First-principles data

An ultrathin sheet of 1T-platinum diselenide (P-3m1) (layer number N = 1) was studied in PBE+D3(BJ), where its electron affinity equals 4.32 eV. A neutral Cu interstitial defect in trigonal La3YO6 (P3m1) (30-atom host supercell, chemical potentials taken from the elemental phases) was studied in DFT-PBE, where its formation energy equals 4.01 eV. Within revTPSS, a neutral P-on-Al antisite in zinc-blende aluminum phosphide (54-atom host supercell) is found to have a calculated widest gap near the Fermi level of 0.680 eV and a calculated gap between filled and empty levels of 0.000 eV. As measured, undoped AlP (zincblende, F-43m) has a band gap of 2.45 eV (298 K, indirect). The (100) surface of In2TeS (Pmn21) (4.2 Å film) was studied in DFT-PBEsol, where its ionization energy equals 5.34 eV. a trigonal LiSbTe2(11-20) slab (P-3m1) (slab thickness = 8.5 Å) was studied in HSE06@PBE, where its electron affinity equals 3.89 eV. Within PET-OMat-S (machine-learned potential), the (100) surface of LiZrSiP (P4/nmm) (5.3 Å film) is found to have a surface energy of 1.73 J/m2. a monoclinic NaSb(001) slab (P2_1/c) (slab thickness = 5.5 Å) was studied in HSE06@PBE, where its electron affinity equals 2.25 eV. Within DFT-r2SCAN, a neutral P vacancy (next to 1 Ga and 3 In) in InGaP2 (Pmn21) (under -2.25% of biaxial strain in the (001) plane, 32-atom cell, from the pure elements) (remark: doubtful: it includes the strain energy of another functional's geometry) is found to have a formation energy of 2.67 eV.